First-principles data

HSE06 predicts that Tl3SnV2F9 in P-3m1 has a size of the largest magnetic moment inside any vanadium atomic sphere of 2.25 μB.
r2SCAN gives AuAg2Sr3Ba3 in P-62m an avg. Bader vol. (Ba) of 37.0 Å3, an avg. Bader vol. (Sr) of 27.5 Å3, an avg. Bader vol. (Ag) of 51.2 Å3 and an avg. Bader vol. (Au) of 57.1 Å3.
r2SCAN gives Cd2PdLi in Fm-3m a small-sphere absorption in water over the 400–700 nm range of 35 μm²/μm³ and a small-sphere absorption in water over the 700–1350 nm range of 1.4 μm²/μm³.
r2SCAN gives Sn2NiCa2 in Pmmn a K_0 of 56 GPa.